First-principles data

Within DFT (PBEsol), Ta2NbPO10 [Cm] is found to have an average distance from the P site to its 5 nearest neighbors of 1.677 angstrom.